First-principles data

Task: estimate the r2SCAN meta-GGA result for SrCoPdO6 [P-31m, #162] (+1% [0001] uniaxial strain).
Answer: lattice constant a 4.986 Å, lattice constant c 10.98 Å, density 4.904 g/cm³, mean distance to the nearest neighbour 1.962 Å, shortest distance from Co to its first shell of neighbours 1.844 Å and longest distance from Co to its first shell of neighbours 1.844 Å